DFT results

- AmNi2GeP (I4mm): r2SCAN magnetization M 0.00 μB per atom
- Ba2BiMnS5 (Cmc21, #36): r²SCAN+rVV10 Mn-projected spin moment magnitude from a calculation with spin-orbit coupling 3.47 Bohr magnetons
- Ba3In2Al (P21/c, #14): r2SCAN enthalpy of formation -0.38 eV atom⁻¹
- erbium ruthenate pyrochlore: r2SCAN non-4f contribution to the total magnetic moment 0.00 μB per formula unit
- Ca2YbCu2O4Cl2 (I4/mmm): r²SCAN+U Yb-projected spin moment magnitude from a calculation with spin-orbit coupling 0.54 Bohr magnetons, Cu-projected spin moment magnitude from a calculation with spin-orbit coupling 0.35 Bohr magnetons
- La4SiBiN (Cmcm, #63): r²SCAN+rVV10 resistivity–mean free path product along the worst axis 59.6 ×10⁻¹⁶ Ω m², degree of spin polarization of the current 3 %
- Cu3Ag (Pmmm): r2SCAN lightness in the CIE L*a*b* color space 86, a* (CIELAB colour) 2, CIELAB yellow-blue coordinate b* 9, C* value in CIELAB color space 9
- Ca2ZrIr4Ge3 (P-4m2): r2SCAN elastic constant C11 196 GPa, elastic constant C12 114 GPa, elastic constant C13 105 GPa, elastic constant C33 237 GPa, elastic constant C44 47.6 GPa, elastic constant C66 83.2 GPa
- YCuS2 (P2/m, #10): r2SCAN effective mass of holes in a direction inclined at 14° to [10−1] 0.96 m₀, effective mass of holes in a direction inclined at 19° to [101] 1.0 m₀, m*_h,b 1.1 m₀
- TaMnPt2 (Pmmm, #47): r2SCAN D(E_F) with spin-orbit interaction 0.41 per eV per atom, cohesive energy with SOC 5.92 eV atom⁻¹
- Rb2WI2Cl4 (I4/mmm, #139): r²SCAN+U+rVV10 maximum spin moment within an atomic sphere 1.25 Bohr magnetons
- Tl2AgU2Se6 (C2/m, #12): HSE06 computed band gap 0.00 eV
- LaGaOSe2 (Pca21): r2SCAN EFG V_zz (La) 13.5 ×10²¹ V/m², EFG asymmetry parameter η at the La site 0.03, absolute value of eQV_zz/h at the lanthanum nucleus 67.3 MHz, highest pure quadrupole resonance frequency of lanthanum 14.4 MHz, EFG V_zz (Ga) -7.69 ×10²¹ V/m², EFG asymmetry parameter η at the Ga site 0.46
- Cs2YCu3F12 (C2/m): r2SCAN magnetisation μ_0M 0.080 T, electron spin polarisation at ε_F -96 %
- Na2CaPuCl8 (P2/m): r²SCAN+rVV10 electron effective mass along [101] 4.1 m₀
- HfFeRuGa (I-4m2): r2SCAN Ga 4s orbital occupancy per atom 1.1, centroid of the occupied Ga 4s PDOS (E_F = 0) -7.47 eV, Ga 4p orbital occupancy per atom 2.4, centroid of the occupied Ga 4p PDOS (E_F = 0) -3.51 eV